At the r2SCAN, for the best-conducting or the mean polarisation level, Pt3Te2 [R32] (remark: above a zero of ε1 at 0.58 eV that is too damped to count) shows a lowest plasmon energy for the electric field along the most conductive direction or averaged over directions of 19.03 eV.

At the r2SCAN, for the best-conducting or the mean polarisation level, BiIrO4 [P2_1/c] (remark: above a zero of ε1 at 1.84 eV that is too damped to count) shows a lowest plasmon energy for the electric field along the most conductive direction or averaged over directions of 10.54 eV.

At the r2SCAN, for the best-conducting or the mean polarisation level, B2 FeCo [Pm-3m] (remark: above a zero of ε1 at 2.11 eV that is too damped to count) shows a lowest plasmon energy for the electric field along the most conductive direction or averaged over directions of 8.93 eV.

At the r2SCAN, for the best-conducting or the mean polarisation level, Pt5Ag7 [Pm] (remark: above a zero of ε1 at 7.00 eV that is too damped to count) shows a lowest plasmon energy for the electric field along the most conductive direction or averaged over directions of 22.61 eV.

At the r2SCAN, for the best-conducting or the mean polarisation level, Y2AgAl3 [Cm] (remark: above a zero of ε1 at 0.86 eV that is too damped to count) shows a lowest plasmon energy for the electric field along the most conductive direction or averaged over directions of 13.21 eV.

At the r2SCAN, for the best-conducting or the mean polarisation level, NiZr2N2 [I4/mmm] (remark: above a zero of ε1 at 1.77 eV that is too damped to count) shows a lowest plasmon energy for the electric field along the most conductive direction or averaged over directions of 16.08 eV.

According to r2SCAN, for the best-conducting or the mean polarisation, CuZr4S8 [F-43m] has a lowest plasmon energy for the electric field along the most conductive direction or averaged over directions of 0.78 eV.

According to r2SCAN+rVV10, for the best-conducting or the mean polarisation, β-Ta2N (remark: above a zero of ε1 at 1.11 eV that is too damped to count) has a lowest plasmon energy for the electric field along the most conductive direction or averaged over directions of 21.32 eV.

According to r2SCAN, for the best-conducting or the mean polarisation, CdI2-type TiTe2 (remark: above a zero of ε1 at 0.51 eV that is too damped to count) has a lowest plasmon energy for the electric field along the most conductive direction or averaged over directions of 6.21 eV.

At the r2SCAN, for the best-conducting or the mean polarisation level, PrNiSb [P63/mmc] (remark: above a zero of ε1 at 0.54 eV that is too damped to count) shows a lowest plasmon energy for the electric field along the most conductive direction or averaged over directions of 14.12 eV.

At the r2SCAN, for the best-conducting or the mean polarisation level, Mg4In3 [Immm] shows a lowest plasmon energy for the electric field along the most conductive direction or averaged over directions of 11.68 eV.

According to r2SCAN+rVV10, for the best-conducting or the mean polarisation, Hg8Bi [P-1] has a lowest plasmon energy for the electric field along the most conductive direction or averaged over directions of 7.55 eV.

At the PBEsol, for the best-conducting or the mean polarisation level, Ho3SnN [Pm-3m] (wavelength: 633, thickness: 10) shows a lowest plasmon energy for the electric field along the most conductive direction or averaged over directions of 0.85 eV.

At the r2SCAN, for the best-conducting or the mean polarisation level, Y3C2 [P-3m1] (remark: above a zero of ε1 at 0.60 eV that is too damped to count) shows a lowest plasmon energy for the electric field along the most conductive direction or averaged over directions of 12.46 eV.

According to r2SCAN, for the best-conducting or the mean polarisation, VFeAs2 [Pmc2_1] has a lowest plasmon energy for the electric field along the most conductive direction or averaged over directions of 20.09 eV.

At the r2SCAN, for the best-conducting or the mean polarisation level, D019 Mn3Ga [P6_3/mmc] (remark: above a zero of ε1 at 0.32 eV that is too damped to count) shows a lowest plasmon energy for the electric field along the most conductive direction or averaged over directions of 14.82 eV.

According to r2SCAN, for the best-conducting or the mean polarisation, Zr2TaTe6 [C2/m] (remark: above a zero of ε1 at 2.10 eV that is too damped to count) has a lowest plasmon energy for the electric field along the most conductive direction or averaged over directions of 17.78 eV.

At the r2SCAN, for the best-conducting or the mean polarisation level, La3SCl3 [I4_132] (remark: above a zero of ε1 at 2.40 eV that is too damped to count) shows a lowest plasmon energy for the electric field along the most conductive direction or averaged over directions of 11.15 eV.

According to r2SCAN, for the best-conducting or the mean polarisation, Ta3B2 [P4/mbm] (remark: above a zero of ε1 at 1.50 eV that is too damped to count) has a lowest plasmon energy for the electric field along the most conductive direction or averaged over directions of 23.21 eV.

According to r2SCAN, for the best-conducting or the mean polarisation, Ti3VC4 [Cmmm] (remark: above a zero of ε1 at 1.03 eV that is too damped to count) has a lowest plasmon energy for the electric field along the most conductive direction or averaged over directions of 12.22 eV.

According to r2SCAN, for the best-conducting or the mean polarisation, Tb3Pt4Ga7 [C2/m] (remark: above a zero of ε1 at 3.72 eV that is too damped to count) has a lowest plasmon energy for the electric field along the most conductive direction or averaged over directions of 14.68 eV.

According to r2SCAN+rVV10, for the best-conducting or the mean polarisation, Y2CuGe4 [Amm2] (remark: above a zero of ε1 at 1.08 eV that is too damped to count) has a lowest plasmon energy for the electric field along the most conductive direction or averaged over directions of 15.41 eV.

According to r2SCAN, for the best-conducting or the mean polarisation, Sc4Bi3Se [R-3m] (remark: above a zero of ε1 at 0.76 eV that is too damped to count) has a lowest plasmon energy for the electric field along the most conductive direction or averaged over directions of 15.81 eV.

At the r2SCAN, for the best-conducting or the mean polarisation level, BaMg5Au2 [Immm] shows a lowest plasmon energy for the electric field along the most conductive direction or averaged over directions of 9.13 eV.